Calculations on the etch reaction LaCl3(s) + 2 HCOOH(g) → LaCl(HCOO)2(g) + 2 HCl(g) of bulk LaCl3 (P63/m) with ωB97M-V//r2SCAN+rVV10 (remark: only r2SCAN+rVV10 has a lab check's verdict) yield an energy change of the overall reaction per etched atom of 3.37 eV. Calculations on the reaction In* + 3 F* + 2 NMe3(g) → In vacancy + InF3(NMe3)2(g) at a top In atom (originally bonded to 3 O and 3 F) on fluorinated (111)-oriented slab of bixbyite In2O3 with 3.4 × 10¹⁴ fluorine atoms per cm² (surface area of 1.78 nm² per cell) with rev-vdW-DF2//r2SCAN+rVV10 (remark: not checked against measurements) yield an energy change of the overall reaction per etched atom of 2.71 eV. Calculations on the etch reaction SnF4(s) + CH3CN(g) → SnF4(CH3CN)(g) of SnF4 in its bulk form (I4/mmm) with rev-vdW-DF2//r2SCAN+rVV10 (remark: only r2SCAN+rVV10 has a lab check's verdict) yield an energy change of the overall reaction per etched atom of 0.75 eV. With rev-vdW-DF2//r2SCAN+rVV10, we obtain for the etch reaction ZnCl2(s) + 2 pyridine(g) → ZnCl2(py)2(g) (py = pyridine) of ZnCl2 in its bulk form (Pna21) (remark: only r2SCAN+rVV10 has a lab check's verdict) an energy change of the overall reaction per etched atom of -0.59 eV. With r2SCAN+rVV10, we obtain for the reaction Hf* + 4 F* + 4 CF3COOH(g) → Hf vacancy + Hf(CF3COO)4(g) + 4 HF(g) at a top Hf atom (originally bonded to 6 F; already out on the surface, 6.3 Å from its lattice site) on fluorinated monoclinic HfO2(-111), with 18.3 F per nm² (in a rebuilt form of the surface, 1.31 nm² cell) (remark: this method missed its lab check on which materials etch; the surface has many rebuilt forms, and lower ones may exist; the surface is metastable, as it has a lower form) an energy change of the overall reaction per etched atom of 3.22 eV. Calculations on the reaction Mn* + 2 Cl* + Hacnac(g) → Mn vacancy + MnCl(acnac)(g) + HCl(g) (acnac = 4-iminopent-2-en-2-olate) at a top Mn atom (originally bonded to 5 Cl) on (10-14) facet of MnCl2 (surface area of 1.58 nm² per cell) with HSE06-D3(BJ)//r2SCAN+rVV10 (remark: r2SCAN+rVV10 missed its lab check on which materials etch) yield an energy change of the overall reaction per etched atom of 2.99 eV. With HSE06-D3(BJ)//r2SCAN+rVV10, we obtain for the reaction Cu* + 2 H(Me2amd)(g) → Cu vacancy holding 2 H + Cu(Me2amd)2(g) (Me2amd = N,N'-dimethylacetamidinate) at a top Cu atom (originally bonded to 3 O) on clean (111) surface of CuO (surface area of 1.39 nm² per cell) (remark: r2SCAN+rVV10 missed its lab check on which materials etch; another spin state is close in energy; r2SCAN+rVV10 distorts this crystal's cell) an energy change of the overall reaction per etched atom of 0.24 eV. Calculations on the reaction Zr* + 4 F* + DME(g) → ZrF4(DME)(g) (DME = 1,2-dimethoxyethane) at the added Zr atom (originally bonded to 6 F) on β-ZrF4(100) with one added ZrF4 unit (surface area of 1.54 nm² per cell) with ωB97M-V//r2SCAN+rVV10 (remark: not checked against measurements) yield an energy change of the overall reaction per etched atom of 0.60 eV. Calculations on the etch reaction ScF3(s) + 3 iPrOH(g) → Sc(OiPr)3(g) + 3 HF(g) of ScF3 in its bulk form (Pm-3m) with rev-vdW-DF2//r2SCAN+rVV10 (remark: only r2SCAN+rVV10 has a lab check's verdict) yield an energy change of the overall reaction per etched atom of 4.79 eV. With RPBE//r2SCAN+rVV10, we obtain for the reaction Ga* + 3 F* + 2 Hacac(g) → Ga vacancy + GaF(acac)2(g) + 2 HF(g) at a top Ga atom (originally bonded to 6 F) on GaF3(01-12) (6-fold coordinated site) (surface area of 2.01 nm² per cell) (remark: r2SCAN+rVV10 missed its lab check on which materials etch) an energy change of the overall reaction per etched atom of 1.61 eV. Calculations on the etch reaction CuBr(s) + 2 NH3(g) → CuBr(NH3)2(g) of bulk CuBr (F-43m) with ωB97M-V//r2SCAN+rVV10 (remark: only r2SCAN+rVV10 has a lab check's verdict) yield an energy change of the overall reaction per etched atom of 0.29 eV. With r2SCAN+rVV10, we obtain for the reaction Co* + 2 Cl* + 2 PEt3(g) → CoCl2(PEt3)2(g) at the added Co atom (originally bonded to 4 Cl) on CoCl2(10-14) with a single CoCl2 unit added (surface area of 1.49 nm² per cell) (remark: not checked against measurements; another spin state is close in energy) an energy change of the overall reaction per etched atom of -1.82 eV.